Crystal & Space group & System & Theory & Result \\
\hline
silver magnesium gallium sulfide (AgMg2GaS4) & I-42m, #121 & - & r2SCAN & highest principal lattice thermal conductivity (LTC) at room temperature from an r2SCAN phonon BTE calculation 3.57 W/(m K) \\
LiNbO3-type lithium tantalate & - & - & r2SCAN & highest principal lattice thermal conductivity (LTC) at room temperature from an r2SCAN phonon BTE calculation 8.29 W/(m K) \\
DyAgTe2 & P-421m & - & r2SCAN & highest principal lattice thermal conductivity (LTC) at room temperature from an r2SCAN phonon BTE calculation 1.02 W/(m K) \\
zinc tantalum oxide (Zn3Ta2O8) & C2/c, #15 & - & r2SCAN & highest principal lattice thermal conductivity (LTC) at room temperature from an r2SCAN phonon BTE calculation 6.45 W/(m K) \\
Cu2CdSnSeS3 & Cm, #8 & - & r2SCAN+rVV10 & highest principal lattice thermal conductivity (LTC) at room temperature from an r2SCAN phonon BTE calculation 5.84 W/(m K) \\
Cu2CdSiSe2S2 & C2 & - & r2SCAN & highest principal lattice thermal conductivity (LTC) at room temperature from an r2SCAN phonon BTE calculation 3.53 W/(m K) \\
LaOBr (lanthanum oxybromide) & P4/nmm, #129 & temperature: 300 & r2SCAN+rVV10 & highest principal lattice thermal conductivity (LTC) at room temperature from an r2SCAN phonon BTE calculation 7.45 W/(m K); isotopically pure average lattice thermal conductivity at room temperature (r2SCAN, BTE) 5.75 W/(m K); Γ_4ph/Γ_total of heat-carrying phonons at room temperature (r2SCAN, BTE) 9.2 %; mean free path above which phonons carry half of the heat at room temperature (Boltzmann transport, r²SCAN) 19.5 nm; κ_L along a at room temperature (BTE, r2SCAN) 7.45 W/(m K); lattice thermal cond. κ_latt ∥ b (T = 300 K, r2SCAN, Boltzmann eq.) 7.45 W/(m K) \\
melilite-type La2Be2GeO7 & - & - & r2SCAN & highest principal lattice thermal conductivity (LTC) at room temperature from an r2SCAN phonon BTE calculation 7.06 W/(m K) \\
strontium niobium nitride (Sr5NbN5) & Pbcm, #57 & - & r2SCAN & highest principal lattice thermal conductivity (LTC) at room temperature from an r2SCAN phonon BTE calculation 2.99 W/(m K) \\
SrSiTeO6 & P312 & - & r2SCAN & highest principal lattice thermal conductivity (LTC) at room temperature from an r2SCAN phonon BTE calculation 12.91 W/(m K) \\
Cu2CdSnTe3S & Cm & - & r2SCAN+rVV10 & highest principal lattice thermal conductivity (LTC) at room temperature from an r2SCAN phonon BTE calculation 4.41 W/(m K) \\
PbGeSe2 & Pm, #6 & - & r2SCAN+rVV10 & highest principal lattice thermal conductivity (LTC) at room temperature from an r2SCAN phonon BTE calculation 2.17 W/(m K) \\
KAlSi3O8 & P-1, #2 & - & r2SCAN & highest principal lattice thermal conductivity (LTC) at room temperature from an r2SCAN phonon BTE calculation 2.60 W/(m K) \\
strontium cerium sulfide (Sr3CeS7) & Imm2, #44 & - & r2SCAN+rVV10 & highest principal lattice thermal conductivity (LTC) at room temperature from an r2SCAN phonon BTE calculation 3.15 W/(m K) \\
scandium molybdenum oxide (Sc6MoO12) & R-3, #148 & - & r2SCAN & highest principal lattice thermal conductivity (LTC) at room temperature from an r2SCAN phonon BTE calculation 5.77 W/(m K) \\
chalcopyrite zinc germanium phosphide & I-42d, #122 & - & r2SCAN & highest principal lattice thermal conductivity (LTC) at room temperature from an r2SCAN phonon BTE calculation 41.57 W/(m K) \\
barium indium telluride (BaIn2Te4) & Cccm, #66 & - & r2SCAN & highest principal lattice thermal conductivity (LTC) at room temperature from an r2SCAN phonon BTE calculation 1.79 W/(m K) \\
CdGaSbS & R3m, #160 & - & r2SCAN+rVV10 & highest principal lattice thermal conductivity (LTC) at room temperature from an r2SCAN phonon BTE calculation 12.75 W/(m K) \\
Ag2MgSnS4 & P-42m & - & r2SCAN & highest principal lattice thermal conductivity (LTC) at room temperature from an r2SCAN phonon BTE calculation 1.22 W/(m K) \\
beta-PbO & Pbcm & - & r2SCAN+rVV10 & highest principal lattice thermal conductivity (LTC) at room temperature from an r2SCAN phonon BTE calculation 7.22 W/(m K) \\
TmVO4 (thulium vanadate) & I41/amd, #141 & - & r2SCAN & highest principal lattice thermal conductivity (LTC) at room temperature from an r2SCAN phonon BTE calculation 8.45 W/(m K) \\
InSiSe3 & P-31m, #162 & - & r2SCAN+rVV10 & highest principal lattice thermal conductivity (LTC) at room temperature from an r2SCAN phonon BTE calculation 4.27 W/(m K) \\
yttrium indium oxide (Y3InO6) & Cmc21, #36 & - & r2SCAN & highest principal lattice thermal conductivity (LTC) at room temperature from an r2SCAN phonon BTE calculation 4.55 W/(m K) \\
Mg3CdSe4 & P-43m & - & r2SCAN+rVV10 & highest principal lattice thermal conductivity (LTC) at room temperature from an r2SCAN phonon BTE calculation 8.56 W/(m K) \\